Simulation summary

Q: What does ωB97M-V/SMD//B3LYP-D4 with no outer waters give for aqueous [Ge(C3H2O4)(H2O)] (trigonal pyramidal, singlet, ligand bound by 2 carboxyl O; ligand, in any protonation state: malonate)?
A: The Ge–O(carboxyl) Wiberg bond index is 0.62 and the Wiberg index of the germanium–water bond is 0.41.